Crystal	Space group	Functional	Remark	Energy of formation [eV per atom]
hexagonal cobalt iridium germanide CoIr3Ge2	P-6m2	PET-OMat-S (machine-learned potential)	-	0.00
tetragonal AgSc2CSn	P4/mmm	PET-OMAD-S (machine-learned potential)	-	-0.43
hexagonal intermetallic SrMgGa4	P6/mmm	SCAN+rVV10	-	-0.40
tetragonal cerium ruthenium antimonide CeRu2Sb2	I4/mmm	PET-OMat-S (machine-learned potential)	-	-0.38
orthorhombic scandium bismuth telluride Sc4Bi3Te	Cmmm	PET-OMat-S (machine-learned potential)	-	-0.77
tetragonal intermetallic Zr8In4Al3Ga	I4/mmm	PET-OMat-S (machine-learned potential)	-	-0.40
rhombohedral Pb4GeTe5	R-3m	r2SCAN+rVV10	doubtful: it includes the strain energy of another functional's geometry	-0.38
Ru3Pd3Al5In	Cmm2	PET-OMAD-S (machine-learned potential)	-	-0.73
Zr3PtNiMnAl3	P-6	MS2	doubtful: it includes the strain energy of another functional's geometry	-0.69
orthorhombic Sn2Ge2SeTe3	Cmmm	r²SCAN	-	-0.14
tetragonal intermetallic CaAu4Bi4	I4/m	rMS-RPBEl	doubtful: it includes the strain energy of another functional's geometry	-0.27
PtPdHgIn	Pmmm	PET-OMAD-S (machine-learned potential)	-	-0.31
orthorhombic nickel antimonide Ni3Sb2	Ibam	HSE	-	-0.20
monoclinic barium sodium bismuth sulfide BaNaBiS3	P21/m	r²SCAN	-	-1.27
tetragonal ruthenium cobalt silicide RuCoSi	P4/nmm	DFT-LDA	doubtful	-0.41
tetragonal niobium zirconium carbide Nb4ZrC4	I4/m	revTPSS	doubtful: it includes the strain energy of another functional's geometry	-0.78
orthorhombic barium lead zirconium oxide BaPbZr2O6	Amm2	DFT-LDA	doubtful: it includes the strain energy of another functional's geometry	-3.23
cubic AsTe	Fm-3m	PET-OMAD-S (machine-learned potential)	-	0.05
NbPt6Zn	Amm2	GGA-PBEsol	-	-0.57
CrCo2Ge Heusler alloy	-	r²SCAN	-	-0.13
monoclinic intermetallic PdFe8Pt3	P2/m	HSE	-	-0.39
tetragonal intermetallic NiCo6Al	P4/mmm	HSE	doubtful: it includes the strain energy of another functional's geometry	-0.22
monoclinic intermetallic NbW4PtAl2	Pm	r²SCAN	-	-0.10
tetragonal intermetallic La10Ag8ZnPt	I4/mmm	r²SCAN	-	-0.36